First-principles data

Crystal & Space group & System & Functional & Remark & Result \\
\hline
AlN (wurtzite), Zn content 8.33% and Ti content 8.33% of cation sites & - & zero stress, one Al₄₀Zn₄Ti₄N₄₈ special quasirandom structure (SQS) & r2SCAN+rVV10 & the same calculation in HSE06 missed its lab check & calculated electronic band gap (counting any defect levels) 2.02 eV \\
Cu & Fm-3m & atomic hydrogen adsorbed on the (111) surface, unreconstructed (332) vicinal face with 11.7 Å terraces, close-packed B ledges (triangular microfacets) decorated with one hydrogen atom per 7.6 Å, each attached to 2 Cu at the ledge's edge and 1 at its foot & PBEsol & not checked against measurements; on a coarse k-mesh; may be a saddle & relative energy (lowest-energy step site set to zero) 0.19 eV \\
bare monoclinic HfO2(-111) & - & surface Hf atom (bonded to 7 O, and to Cl of the adsorbate; 1.5 Å below the adsorbate-free surface's top heavy atom) beside the adsorbed product of the step HfCl3* → HfCl2* + Cl* (earlier: HfCl4 dissociates at its bond to Cl), coverage 0.76 per nm² & HSE06 ΔSCF on r2SCAN+rVV10 geometries & its lab check passed, but had no case like this; its calibration, in a metal, may not carry over; the product may have lower forms; less sure for a transition metal in a compound & BE(Hf 4f7/2) relative to E_vac of the surface prior to adsorption (single-line experimental calibration) 21.58 eV \\
amorphous SiO2 with 4.1 OH per nm² & - & reaction O-H* + Ge2H6 → O-GeH3* + GeH4, 1.45 nm² cell & r2SCAN+rVV10 & one patch of a glass that a learned potential made; the slab has a lower form & dTS(H–Ge) of the bond formed in the reaction 2.15 angstrom; dTS(Ge–O) of the bond formed in the reaction 2.05 angstrom; dTS(O–H) of the bond cleaved in the reaction 1.04 angstrom; interatomic Ge–Ge distance at the TS for a bond that breaks 2.93 angstrom; TS imaginary frequency (lower bound) 260 cm⁻¹ \\
Al(N(CH₃)₂)Cl* → AlCl* + N(CH₃)₂* on the Al/Sc-terminated Al₃Sc(111) surface & - & - & RPBE//rev-vdW-DF2 & - & reaction barrier measured from the adsorbed reactant 0.58 eV \\
isolated system of one neutral gallium atom and one neutral arsenic atom & - & for the lowest-energy unrestricted determinant found & scalar-relativistic r2SCAN & - & ⟨S²⟩ value at R = 0.6 Å 0.00; ⟨S²⟩ value at R = 0.7 Å 2.01; ⟨S²⟩ value at R = 0.8 Å 0.00; ⟨S²⟩ value at R = 0.9 Å 0.00; ⟨S²⟩ value at R = 1 Å 0.00; ⟨S²⟩ value at R = 1.1 Å 0.00 \\
am-InGaZnO₄ & - & Zn atom (with a share of the trapped electrons; neighbours O at 1.87 and 2.07 Å; H at 2.20 Å; nearest metal Ga at 2.32 Å; 1.87 Å from the defect) at an O vacancy holding one H (charge -1; as H on metal; the missing O was bonded to 1 Ga and 2 Zn; nearest metals Zn at 1.9 Å, Ga at 2.0 Å, Zn at 2.1 Å, Ga at 2.6 Å and Zn at 2.9 Å) & r2SCAN & not checked against measurements; a learned potential made the glass; metals trap two of the electrons, and in HSE06 such forms are almost never as stable as charge +1; includes a lasting rearrangement of the glass; without the cell's charged background, about 0.2 eV higher per unit of positive charge; with the core hole its sign may differ & Zn 1s BE shift (initial state only) vs. mean Zn BE of the defect-free film 1.21 eV; defect-induced initial-state shift in the Zn 1s binding energy of the same atom 0.40 eV \\
surface reaction WO₂I_ads → WOI_ads + O_ads on single-crystal W(110) & - & - & rev-vdW-DF2 & this method puts whole depositions too far uphill & reaction energy with each species adsorbed separately -1.03 eV \\
TiCl₄ adsorbed on hydroxylated wurtzite ZnO(10-10), with 3.0 terminal OH, 3.0 bridging OH and 3.0 H₂O per nm² & - & molecular adsorbate, areal density 0.75 nm⁻² & HSE06-D3//r2SCAN+rVV10 & not checked against measurements; partly dissociated, with a bond stretched by over 18%; a bond of the surface opens & Ead (negative values indicate attraction to the surface) -2.15 eV \\
gas-phase reaction SiH3CH2CHCH2 → SiH3CHCHCH2 + H & - & - & PBE0-D3(BJ) & not checked against measurements & ΔrH(298 K) 339.7 kJ mol⁻¹; ΔrS at 298 K, 1 bar 112 J/(mol K) \\
the reaction Pt(CH3C(O)CHC(CH2)O)* → Pt* + CH3C(O)CHC(CH2)O* on Pt(111) & - & - & rev-vdW-DF2 & - & r(Pt···O) of the scissile bond in the transition structure 3.02 angstrom; ν‡ (magnitude of the imaginary frequency, fixed slab) 43 cm⁻¹; net Bader charge of the adsorbate at the transition state -0.29 e; ZPE correction to the forward barrier -0.05 eV \\
bare Ru(0001) & - & reaction [C5H6O2]H* + Ru(EtCp)2 → [C5H6O2]Ru(EtCp)* + EtCpH (Ru(EtCp)2 = bis(ethylcyclopentadienyl)ruthenium) at a full inhibitor layer of acetylacetone (enol) (bound by Hacac → C5H7O2* + ½ H2; 2.5 per nm²), 1.57 nm² cell, gas at 10 Pa & transition-state theory on r2SCAN+rVV10 & not checked against measurements; the product can fall back, so it assumes a further step that takes 1 s; with estimated vibrations & base-10 logarithm of the per-site net rate in s⁻¹ at 150 °C, assuming no competing reactions -22.6; base-10 logarithm of the per-site net rate in s⁻¹ at 250 °C, assuming no competing reactions -20.9; base-10 logarithm of the per-site net rate in s⁻¹ at 350 °C, assuming no competing reactions -17.9 \\
gas-phase dissociative electron attachment e⁻ + MoCpMe(CO)3 → MoMe(CO)3⁻ + Cp & - & - & ωB97M-V//ωB97X-D3(BJ) & not checked against measurements & Eth (thermochemical, 0 K) 1.57 eV \\
atomic Cl adsorbed on Rh(211) precovered with 7.5 O per nm² & - & 1.07 nm² cell & RPBE//rev-vdW-DF2 & the same calculation in rev-vdW-DF2 missed its lab check on clean surfaces & adsorption energy, with more negative values meaning stronger binding -2.58 eV; shift in adsorption energy vs. the clean surface (positive if weaker) 0.82 eV \\
Ta₂N & P-3m1 & random distribution of Si on the Ta sublattice, 12.1 defects per 100 lattice sites, i.e. 18% of the Ta sublattice & PBEsol & the lattice partly rebuilt itself on relaxing; a cell changed shape, which a film might not allow & d_min(Si–Si) 2.34 angstrom; smallest separation between any silicon atom and its nearest nitrogen neighbour 1.71 angstrom; smallest separation between any silicon atom and its nearest tantalum neighbour 2.44 angstrom; d_min(N–N) 2.59 angstrom; smallest separation between any nitrogen atom and its nearest tantalum neighbour 2.01 angstrom; d_min(Ta–Ta) 2.73 angstrom \\
Al(CH3)3I adsorbed on Mo(110) & - & - & rev-vdW-DF2 & an adsorbate has partly split; a pose with a barely broken bond is lower; some starts fell apart, so it may be short-lived & q_Bader(ads) -0.57 e; work function change upon adsorption at one adsorbate per 1.12 nm² -0.66 eV; harmonic ν_max of the adsorbate 3015 cm⁻¹ \\
monoclinic ZrO₂ & - & interstitial cobalt (Coᵢ) & DD-RSH-CAM & a lower state may be missing; less sure for a partly filled d or f shell; this method missed its lab check & transition level ε(+3/+2) measured from the VBM 1.44 eV; transition level ε(+3/+2) measured down from the CBM 4.84 eV; transition level ε(+2/+1) measured from the VBM 4.39 eV; transition level ε(+2/+1) measured down from the CBM 1.90 eV \\
Si & - & substitutional rhodium impurity (Rh_{Si}), net magnetization 1 μB (q = 0), 0 μB (q = -1) & HISS & such barriers missed their lab check, and real ones can be far lower & ΔEb for e⁻ capture (Marcus), initial charge state 0 0.03 eV; non-radiative hole-capture barrier by Marcus theory, starting from charge state -1 0.94 eV \\
gas-phase dissociative electron attachment e⁻ + InMe2(nPr) → InMe(nPr) + CH3⁻ & - & - & r2SCAN-D4//ωB97X-D3(BJ) & not checked against measurements & Eth (thermochemical, 0 K) 2.54 eV \\
cluster of 5 In atoms on freestanding single-layer MoS₂ with one S vacancy per 16 top-layer S sites & - & no chemical reaction with the support & PBEsol & the same calculation in r2SCAN+rVV10 missed its lab check; the flat form isn't level & energy of the heaped or upright form less the flat-lying form -0.01 eV \\
Si₂N₂O & Cmc2₁ & vacancy–aluminum complex (V_{O}–Al_{Si}), charge 0, spin 1/2, about C1 symmetry, nucleus: Al with 3 N at 1.79 to 1.80 Å, part of the defect, 3.14 Å from the atom with the most spin & r2SCAN on HSE06 geometries & this charge is never the stable one & ²⁷Al quadrupolar coupling constant 19.9 MHz; net spin within the atom's Voronoi cell 0.197 electrons \\
SnS-structured monolayer SnSe & - & biaxially strained by +4%, initialized in a polar state and then relaxed & PBEsol & not checked against measurements & VBM relative to the vacuum level above -4.722 eV; conduction-band minimum (CBM) measured from the upper-surface vacuum level -3.705 eV \\
gas-phase reaction e + CCl₂BrI → CClBrI + Cl⁺ + 2e & - & - & PBE0-D3(BJ)//ωB97X-D3(BJ) & - & Eth (thermochemical, 0 K) 15.74 eV \\
paired Al_Hf and V_O at the 180° DW on (010) in o-Hf₀.₅Zr₀.₅O₂ (Pca2_1) & - & tetragonal pattern: kept, polar layers: in register, cation order: alternating planes along c, defect charge: +1, positions in nonpolar parent cell: (0, 0, 0) and (-0.25, -0.25, 0.25), O site coordination: 3, wall area per defect: 53 Å² & LDA on r2SCAN+rVV10 geometries & not checked against measurements; uncorrected for its images' field, which can attract the wall & absolute energy difference between the two domains 0.077 eV \\
the gas-phase dissociative electron attachment e⁻ + ZrCl3(NMe2) → ZrCl2(NMe2)⁻ + Cl & - & - & B2GP-PLYP-D3(BJ)//ωB97X-D3(BJ) & not checked against measurements & Eth (thermochemical, 0 K) 4.26 eV \\
scission of chemisorbed W(CH₃) into adsorbed W and adsorbed CH₃ on tetragonal WSi₂(112) terminated by Si & - & - & harmonic transition-state theory on optB88-vdW//rev-vdW-DF2 & the same calculation in rev-vdW-DF2 missed its lab check on barriers; the saddle has no imaginary mode on a rigid slab; an earlier saddle may be higher & base-10 logarithm of the forward reaction rate constant in s⁻¹ at 200 °C 7.6; base-10 logarithm of the forward reaction rate constant in s⁻¹ at 300 °C 8.3; base-10 logarithm of the forward reaction rate constant in s⁻¹ at 400 °C 8.8; log10 of the reverse reaction rate per site in s⁻¹ at unit coverages and 300 °C 9.6 \\
gaseous Si(iPr)Cl2 & - & name: dichloro(isopropyl)silicon & B2GP-PLYP-D3(BJ)//ωB97X-D3(BJ) & - & electron affinity (adiabatic) 2.16 eV \\
gas-phase reaction Ni(dmap)2 → NiH(dmap) + CH3N(CH3)CH2C(CH3)O & - & dmap: 1-dimethylamino-2-propoxide & PBE0-D3(BJ) & not checked against measurements; a ground state's spin is unsure & ΔrH(298 K) 220.1 kJ mol⁻¹; ΔrS at 298 K, 1 bar 254 J/(mol K) \\
Cl/Si(110) & - & neutral C atom on Si's site, cell cross-section 1.25 nm² parallel to the surface & ωB97M-V//r2SCAN+rVV10 & r2SCAN+rVV10 missed its lab check; includes the strain of a crowded layer & surface segregation energy from the 6th atomic layer, negative if favorable -0.11 eV; 6th-to-2nd-layer segregation energy, negative when segregation is favoured -0.80 eV; ΔE_seg from layer 6 to layer 3, negative when the atom prefers layer 3 -0.23 eV; energy of the atom in the fourth layer relative to the sixth layer -0.09 eV \\
gas-phase reaction InMe2(OiPr) → InMe2(OH) + propene & - & - & ωB97M(2)//PBE0-D3(BJ) & not checked against measurements & single-step barrier height in enthalpy at 298 K 253.0 kJ mol⁻¹ \\
CH₂OH* → CH₂* + OH* on Si-terminated C54-TiSi₂(111) & - & - & harmonic transition-state theory on r2SCAN+rVV10//rev-vdW-DF2 & the same calculation in rev-vdW-DF2 missed its lab check on barriers & base-10 logarithm of the forward reaction rate constant in s⁻¹ at 200 °C 5.4; base-10 logarithm of the forward reaction rate constant in s⁻¹ at 300 °C 6.7; base-10 logarithm of the forward reaction rate constant in s⁻¹ at 400 °C 7.7; log10 of the reverse reaction rate per site in s⁻¹ at unit coverages and 300 °C -3.7 \\
RuAl & Pm-3m & freestanding nanowire (growth direction [110], diameter 0.98 nm), 24 atoms per unit cell, composition Al₁₂Ru₁₂ & PBEsol on rescaled r2SCAN geometries & - & g(EF), electronic density of states per atom at the Fermi level 0.818 states/(eV atom) \\